DFT results

SnCuPF [P4/mmm] by r2SCAN => DOS within ~0.2 eV of E_F 0.127 states/eV per atom, G_H 42.09 GPa, Young's modulus E in the Hill approximation 107.3 GPa, stiffness matrix element C11 112.1 GPa, stiffness matrix element C12 37.89 GPa, stiffness matrix element C13 40.11 GPa
orthorhombic MoN3TiV [Imm2], at 9 GPa by SCAN => DOS within ~0.2 eV of E_F 0.593 states/eV per atom
NaCl-type HLi by LDA => ε_s 14.1; vs measured: static permittivity = 13.2 (298 K, lithium-6 isotope)
orthorhombic ordered Hf0.25Zr0.5Ti0.25N [Pmm2], +1.5% uniaxial strain along [100] by PBE => cell length a 3.234 Å, unit cell dimension b 4.504 Å, length of lattice vector c 6.338 Å, density ρ 8.361 g/cm³, nearest-neighbor distance averaged over all atoms 2.229 Å, minimum first-shell coordination distance d_min of Ti 2.200 Å